Crystal	Symmetry	Case	Theory	Remark	Result
gaseous TiF4(OH2)⁺	-	doublet, in loosely held pieces, cation of: aquatetrafluorotitanium	ωB97X-D3(BJ)	DFT may falsely share the charge between the ion's pieces	energy of zero-point vibrations 0.779 eV; lowest harmonic vibrational frequency 31 cm-1; ω_max (harmonic) 3576 cm-1
clean Si(100) surface with the p(2×2) buckled-dimer reconstruction	-	one impact of a neutral 25 eV Ar atom, incidence ⊥ surface, top-layer Si 1.79 Å off the incident axis, another Si 0.84 Å off it at depth 1.4 Å, slab T = 0 K, depth from the top host atom (+ below, − above)	r²SCAN molecular dynamics	one trajectory, not a mean	ΔE_pot at 1.2 fs 0.01 eV; ΔE_pot at 7.1 fs 0.12 eV; ΔE_pot at 13 fs 0.59 eV; ΔE_pot at 19.1 fs 1.90 eV; ΔE_pot at 25.4 fs 4.43 eV; ΔE_pot at 32.3 fs 7.49 eV
the reaction CNH* → NH* + C* on Si-terminated tetragonal MoSi2(112)	-	-	harmonic transition-state theory on r²SCAN+rVV10//rev-vdW-DF2	the same calculation in rev-vdW-DF2 missed its lab check on barriers; the barrier may be too low, as DFT didn't follow the whole path	log₁₀ of the forward rate constant kf (s⁻¹) at 200 °C 3.2; log₁₀ of the forward rate constant kf (s⁻¹) at 300 °C 5.0; log₁₀ of the forward rate constant kf (s⁻¹) at 400 °C 6.3
rhombohedral Au₅Sn	No. 155	at the r2SCAN equilibrium geometry	LAK + Boltzmann transport with a constant mean free path	not checked against measurements	transverse orbital magnetoresistance Δρ/ρ at Bλ = 100 T nm (averaged over three axes) 2.1 %; transverse orbital magnetoresistance Δρ/ρ at Bλ = 1000 T nm (averaged over three axes) 51 %; longitudinal orbital magnetoresistance Δρ/ρ at Bℓ = 100 T nm, averaged over three axes 1.1 %; longitudinal orbital magnetoresistance Δρ/ρ at Bℓ = 1000 T nm, averaged over three axes 30 %